First-principles data

Q: What does PBE0-D3(BJ)/SMD//B3LYP-D4 give for OH⁻-mediated Ge–Si bond scission in the SiGe model cluster Ge(OH)2F-SiH3 in water (with 3 extra explicit water molecules and 1 M etchant, via an associative route) (remark: this method missed its lab check; ωB97M-V's barriers for Ge and SiGe are far above those from measured etch rates)?
A: The Gibbs free energy barrier at 25 °C (largest rise from the reactants or any preceding minimum) is 108.6 kJ/mol and the log10 of the Eyring rate constant per bond (s⁻¹) at 25 °C and 1 M etchant is -6.2.

Task: estimate the r²SCAN+rVV10 result for C2H2 precursor or reactant on a fluorinated α-Al2O3(0001) surface with 15.3 bridging fluorine atoms per nm² (coverage 0.73 × 10¹⁴ cm⁻², molecular state) (remark: some Bader basins are ill defined).
Answer: net Bader charge of the adsorbate 0.02 e